Computed values

CdAg₃F₆ [P2₁/c] by r²SCAN+rVV10 → K0 64 GPa
NaFeW2O8 [P2/c] by r²SCAN+U → K0 100 GPa
V3MoC [C2/m] by DFT-PBEsol → K0 239 GPa
InGd₃Si [Cmmm] by DFT-r2SCAN → K0 63 GPa
Sc₂C [R-3m] by DFT-r2SCAN → K0 85 GPa
TiW [Fd-3m] by DFT-r2SCAN → K0 180 GPa
Co2ZnGe [Fm-3m] by r²SCAN+rVV10 → K0 195 GPa
OsMg₂Y₃ [P4/mmm] by DFT-r2SCAN → K0 55 GPa